First-principles data

When CsNiPO₄·6H₂O (space group F-43m) is calculated with r2SCAN+U shifted to the HSE06 gap, the n(0) is 1.52, the ion-clamped dielectric constant is 2.30, the index of refraction at 589 nm is 1.53, the Abbe no. is 77, the lowest photon energy with direct absorption coefficient α_dir ≥ 1 μm⁻¹ is 6.48 eV and the calculated absorption edge offset above Eg is 0.15 eV. When Sr2Pt8P (space group Amm2) is calculated with r2SCAN, the average interband dielectric loss factor ε″ over the 800–2500 nm band is 44.